{"formula": "Mo₄TeSe₂S₅", "case": "nanosheet", "xc": "WC", "remark": "doubtful: it includes the strain energy of another functional's geometry", "E_mix (reference: Mo₂SeS₃ and Mo₂Te₃Se sheets of the same type) [meV/atom]": -3.597}